First-principles data

formula & symmetry & system & theory & remark & result \\
\hline
4H-Ag & P63/mmc & (0001) surface, 16.5 Å film & DFT-PBEsol & - & mean nearest-neighbour distance 2.852 Å; height difference between the highest and lowest nuclei in the film 14.12 Å; minimum interatomic distance 2.852 Å \\
TiSiC$_{2}$ & No. 156 & (11-20) facet, slab thickness = 8.1 Å & DFT-PBEsol & - & mean nearest-neighbour distance 1.876 Å; height difference between the highest and lowest nuclei in the film 6.803 Å; minimum interatomic distance 1.791 Å \\
TiCrC2 & R-3m & (10-10) surface, 5.1 Å film & DFT-PBE & doubtful & mean nearest-neighbour distance 1.905 Å; height difference between the highest and lowest nuclei in the film 4.522 Å; minimum interatomic distance 1.780 Å \\
Pt4Se7Te & Cm & sheet, 2 layers & PBE+D3(BJ) & - & mean nearest-neighbour distance 2.536 Å; distance between the outermost atomic planes 17.46 Å; average spacing between adjacent layers 9.807 Å \\
InSbSTe2 & R3m & sheet, 2 layers & PBE+D3(BJ) & - & mean nearest-neighbour distance 2.850 Å; distance between the outermost atomic planes 16.21 Å; average spacing between adjacent layers 9.409 Å \\
zinc-blende AlP & F-43m & (110) surface, 7.8 Å film & DFT-PBE & - & mean nearest-neighbour distance 2.349 Å; height difference between the highest and lowest nuclei in the film 6.234 Å; minimum interatomic distance 2.339 Å \\
WMoC (tungsten molybdenum carbide) & No. 18 & (010) facet, slab thickness = 10.5 Å & DFT-PBE & - & mean nearest-neighbour distance 2.095 Å; height difference between the highest and lowest nuclei in the film 9.071 Å; minimum interatomic distance 2.072 Å \\
In & No. 166 & (10-10) facet, slab thickness = 9.3 Å & DFT-PBE & - & mean nearest-neighbour distance 3.104 Å; height difference between the highest and lowest nuclei in the film 7.967 Å; minimum interatomic distance 3.045 Å \\